{"compound": "Ru2WZn", "space_group": "Fm-3m", "system": "(110) facet, 6.4 Å thin film", "method": "BLYP", "work function [eV]": 4.05}